Simulation summary

When WTiSi3C5 [P3m1] (-2.4% uniaxial strain along [11-20]) is calculated with r2SCAN+D3(BJ)-ATM+SOC (remark: doubtful: the cells may differ in a second way, such as a distortion that only some of them made, so their differences needn't come from the stated change), the average DOS within approximately ±0.2 eV of the Fermi level is 0.225 states/eV per atom, the strain energy is 4.913 meV atom⁻¹ and the uniaxial stress σ (positive in tension) is -7.771 GPa.

We ran mBEEF on Au4 Ga1 La2 Sn1 Zn2 [C222, #21] and found that its formation energy is -0.8 eV/atom.

When Ca6SeS4 [C2/m] is calculated with r2SCAN, the formation energy is -2.2 eV/atom.

We ran PBEsol+D3(BJ) on Al1 As1 In1 P1 [P4̄m2, #115] (at the lattice parameters of InAlPSb) and found that its computed band gap is 0.3 eV.

When Al4 N1 P3 [R3m, #160] is calculated with rev-vdW-DF2, the CBM effective mass is 0.19 m_e.

When Ca2 Nb1 O7 Ta1 [Cm, #8] is calculated with r2SCAN+D3(BJ), the static relative permittivity is 10.

We ran HSE06 on BS (boron monosulfide) [P3̄m1, #164] (remark: doubtful: it includes the strain energy of another functional's geometry) and found that its ΔE relative to R3m is -4.97 meV atom⁻¹.

We ran MS-B86bl on wolframite-type scandium niobate (remark: doubtful: it includes the strain energy of another functional's geometry) and found that its formation energy is -3.0 eV/atom.

We ran PBEsol on Ag2 Br3 Cl2 Cs3 [I4/mmm, #139] ([110] axis strained uniaxially by +1%) and found that its computed direct gap Eg,dir is 2.405 eV.

We ran PBEsol on Cu2 Nb1 Ru1 [P4/mmm, #123] and found that its volume per atom is 13 A^3/atom.

We ran r2SCAN on Ca2 F2 Ge1 Te2 [P4̄m2, #115] and found that its harmonic mean of the directional hole effective masses is 0.581 m_e.

When O4 Sc1 W1 [Cmmm, #65] is calculated with r2SCAN, the K0 is 221 GPa.

When B1 Hf1 In1 Ti2 [P4/mmm, #123] is calculated with PET-OMat-S (machine-learned potential), the formation energy is -0.4 eV/atom.

When As1 Cu3 S4 [P4̄3m, #215] ((001) plane strained biaxially by +2.4%, remaining dimensions unchanged) is calculated with PET-OMAD-S (machine-learned potential), the min. optical phonon freq. at Γ (imag. as negative) is 78.43 cm-1.

We ran TM on Ag1 La2 Pt1 [P4/mmm, #123] and found that its average DOS within approximately ±0.2 eV of the Fermi level is 0.990 states/eV per atom and its avg. Fermi velocity vF is 4.242 10⁵ m/s.

When Br6 Cs2 K1 Mo1 [Fm3̄m, #225] (at the lattice parameters of Cs₂KMoCl₆) is calculated with OFR2, the largest atomic spin magnetic moment is 2.372 μ_B.

When ScHfSnN [P-3m1] is calculated with HSE06, the min. optical phonon freq. at Γ (imag. as negative) is 64.78 cm-1.

When Si1 Ti5 [Cmmm, #65] is calculated with HSE06, the average DOS within approximately ±0.2 eV of the Fermi level is 0.504 states/eV per atom.

When rhombohedral potassium niobate [R3m, #160] is calculated with r2SCANh, the computed band gap is 3.5 eV.

We ran MACE-MPA-0 (machine-learned potential) on Ba1 C2 Fe2 [I4/mmm, #139] (biaxially strained by -3% in the (001) plane) and found that its volume per atom is 14 A^3/atom.

When As4 Ni3 Pd1 Zn4 [P4̄3m, #215] is calculated with HSEsol, the computed band gap is 0.0 eV.

When C6 Cr1 Mo1 Si4 [P3m1, #156] is calculated with OFR2, the formation energy is 0.0 eV/atom.

We ran WC on Al1 Ir2 Zn1 [P4/mmm, #123] and found that its average DOS within approximately ±0.2 eV of the Fermi level is 0.246 states/eV per atom and its avg. Fermi velocity vF is 8.845 10⁵ m/s.

When Cd1 Cu2 S2 Si1 Te2 [C2, #5] is calculated with HSE06, the computed band gap is 1.7 eV.